Calculated properties

Task: estimate the SCAN result for OPb2V6 (P-3m1) (remark: doubtful: it includes the strain energy of another functional's geometry).
Answer: E_form -0.4 eV atom⁻¹

Q: What does r²SCAN-L give for PdTe5 (P2/m) (remark: doubtful: it includes the strain energy of another functional's geometry)?
A: The E_form is -0.1 eV atom⁻¹.

Task: estimate the PET-MAD-S 1.6 (machine-learned potential) result for ordered Hg0.75Zn0.25Se (I-42m).
Answer: E_form -0.4 eV atom⁻¹

Q: What does r2SCAN give for Cd2OSe (I-42d)?
A: The E_form is -0.9 eV atom⁻¹.